the gas-phase reaction AlH2(OtBu) → AlH + tBuOH was studied in r2SCAN-D4//PBE0-D3(BJ) (remark: not checked against measurements), where its reaction enthalpy at 298 K equals 273.1 kJ/mol.